First-principles data

The Nb–F complex ($\mathrm{Nb_{Hf}}$–$\mathrm{F_{O}}$) in baddeleyite-type HfO$_{2}$ (charge 0, spin 1, on the O site with 3 Hf at a mean 2.08 Å, about C1 symmetry, nucleus: Hf with 7 O at 2.05 to 2.26 Å, 3.35 Å from the atom with the most spin) was studied in DFT-HSE06 (remark: hardly checked against measurements for such a metal; the isotropic part lacks core polarization), where its principal component of A(¹⁷⁷Hf) with the smallest absolute value equals 6.85 MHz, its hafnium-177 hyperfine interaction tensor eigenvalue with the middle absolute value equals 7.36 MHz and its ¹⁷⁷Hf principal hyperfine coupling constant (largest in magnitude) equals 7.50 MHz.
The Sr–N complex ($\mathrm{Sr_{Hf}}$–$\mathrm{N_{O}}$) in hafnium zirconium oxide HfZrO$_{4}$ in Pc, No. 7 (polar orthorhombic phase, Hf and Zr in alternate (001) planes, charge 0, spin 1/2, on the O site with 2 Hf and 1 Zr at a mean 2.11 Å, about C1 symmetry, nucleus: Hf with 7 O at 1.99 to 2.64 Å and 1 N at 2.17 Å, 2.17 Å from the atom with the most spin) was studied in DFT-HSE06 (remark: the isotropic part lacks core polarization), where its principal component of A(¹⁷⁷Hf) with the smallest absolute value equals -13.4 MHz, its hafnium-177 hyperfine interaction tensor eigenvalue with the middle absolute value equals -15.5 MHz and its ¹⁷⁷Hf principal hyperfine coupling constant (largest in magnitude) equals -16.7 MHz.